{"formula": "amorphous SiO2 on rutile SnO2(101)", "case": "Sn atom (bonded to 6 O at 2.05 to 2.08 Å; 6.4 Å into the rutile SnO2 from the interface) in a stack", "xc": "HSE06", "remark": "one small model of the interface", "ground-state IAO charge of Sn [e]": 1.77}